Calculated properties

Calculations on LaNiSb2 (P4/nmm) (under biaxial strain of -0.5% in the (110) plane) with DFT-LDA yield a calculated electronic band gap of 0.00 eV.

With SOGGA, we obtain for Ba3CaO4 (Cmmm) a calculated electronic band gap of 1.61 eV.

Calculations on Sr3Ca3CoCu2Al3 (Cm) with WC yield a calculated electronic band gap of 0.00 eV.

With GW (G₀W₀@r²SCAN), we obtain for LaAlTe2 (Pm) (under uniaxial strain of -3.6% in the [001] direction) a calculated electronic band gap of 0.71 eV.